bare C54-TiSi2(001), reaction Ru(EtCp)(dmpd) → C14H19Ru* + H* (by C-H scission; Ru(EtCp)(dmpd) = (2,4-dimethylpentadienyl)(ethylcyclopentadienyl)ruthenium), 1.57 nm² cell, gas at 10 Pa by transition-state theory on rev-vdW-DF2//r2SCAN+rVV10 (remark: this method missed its lab check on sticking probabilities; a higher saddle may lie on the way; its electronic state is in doubt; the adsorbed molecule has a nearly broken bond; the slab has a lower form; with estimated vibrations) => E_a(from adsorbed state, 250 °C) in the Arrhenius rate law 0.68 eV, log10 of the first-order rate constant for reaction of the adsorbed species, in s⁻¹, at 250 °C 6.8
amorphous HfO2 with 6.7 OH/nm², tetrakis(dimethylamido)hafnium adsorbed on a full inhibitor layer of CF3C2H4SH (bound by CF3C2H4SH + OH* → C3H4SF3* + H2O; 3.3 per nm²), less one molecule per cell,, surface cell area 1.19 nm² by r2SCAN+rVV10 (remark: not checked against measurements; one patch of a glass that a learned potential made) => molecular adsorption energy (negative if bound) -0.94 eV